DFT results

We ran r2SCAN + a Boltzmann size-effect model on D022 Al₃Ti (averaged over orientations, single crystal with fully diffuse surfaces, D022 structure) (remark: not checked against measurements; its bulk resistivity comes from a calculation that missed its lab check) and found that its thin-film resistivity at 295 K and 5 nm thickness is 22.4 μΩ-cm, its thin-film resistivity at 295 K and 10 nm thickness is 16.2 μΩ-cm, its thin-film resistivity at 295 K and 20 nm thickness is 12.8 μΩ-cm and its thin-film resistivity at 295 K and 50 nm thickness is 10.7 μΩ-cm.

When LuNi2Ge2 in I4/mmm ((110) top surface, current along [1-11], single crystal with fully diffuse surfaces) is calculated with r2SCAN + a Boltzmann size-effect model (remark: not checked against measurements; its bulk resistivity comes from a calculation that missed its lab check), the thin-film resistivity at 295 K and 5 nm thickness is 27.2 μΩ-cm, the thin-film resistivity at 295 K and 10 nm thickness is 23.3 μΩ-cm and the thin-film resistivity at 295 K and 20 nm thickness is 21.2 μΩ-cm.